Formula; Space group; Case; Functional; Surface energy σ [J/m²]
CuPd2Sc; I4/mmm; (1 0 0) face, 4.0 Å film; r²SCAN; 1.69